We ran PBE0 on NaCl-type KI and found that its maximum phonon frequency at Γ with the non-analytical term correction is 131 cm⁻¹ and its longitudinal optical phonon frequency at the Γ point is 131 cm⁻¹. In experiments on KI (Fm-3m), the zone-centre LO phonon is 139 cm⁻¹ (cubic). We ran revPBE+D3 on PtSe2 [P-3m1, trigonal] (remark: the same as without the splitting, since it is a metal in revPBE+D3) and found that its maximum phonon frequency at Γ with the non-analytical term correction is 220 cm⁻¹. We ran r²SCAN+U on rutile MnF2 [P42/mnm] (remark: with HSE06's ε∞) and found that its maximum phonon frequency at Γ with the non-analytical term correction is 495 cm⁻¹. When rhombohedral Sb2Te3 is calculated with revPBE (remark: it relaxed far from the starting structure), the maximum phonon frequency at Γ with the non-analytical term correction is 165 cm⁻¹. When BN [F-43m, cubic] is calculated with PBE+D3, the maximum phonon frequency at Γ with the non-analytical term correction is 1280 cm⁻¹ and the longitudinal optical phonon frequency at the Γ point is 1280 cm⁻¹. Experimentally, it has a zone-centre LO phonon of 1305 cm⁻¹ (cubic, zero-pressure intercept of linear pressure fit, Raman spectroscopy). When ceria (CeO2) [Fm-3m] is calculated with BLYP, the maximum phonon frequency at Γ with the non-analytical term correction is 490 cm⁻¹ and the longitudinal optical phonon frequency at the Γ point is 490 cm⁻¹. In the lab, it shows a zone-centre LO phonon of 597 cm⁻¹ (fluorite). We ran RPBE on TiCoO3 [R-3, rhombohedral] and found that its maximum phonon frequency at Γ with the non-analytical term correction is 663 cm⁻¹. We ran HSE06+D3 on Al2Mg3Si3O12 garnet and found that its maximum phonon frequency at Γ with the non-analytical term correction is 1095 cm⁻¹. When zinc-blende CuCl [F-43m] is calculated with B3LYP, the maximum phonon frequency at Γ with the non-analytical term correction is 184 cm⁻¹ and the longitudinal optical phonon frequency at the Γ point is 184 cm⁻¹. Measurements on it find a zone-centre LO phonon of 220 cm⁻¹. We ran DFT (LDA) on rock-salt EuS [Fm-3m, cubic] (remark: the same as without the splitting, since it is a metal in LDA) and found that its maximum phonon frequency at Γ with the non-analytical term correction is 236 cm⁻¹. In the lab, it shows a zone-centre LO phonon of 266 cm⁻¹ (300 K). We ran PBE+D3 on chalcopyrite SnZnP2 and found that its maximum phonon frequency at Γ with the non-analytical term correction is 355 cm⁻¹. We ran DFT-r2SCAN on WZnO4 [P2/c, monoclinic] and found that its maximum phonon frequency at Γ with the non-analytical term correction is 911 cm⁻¹.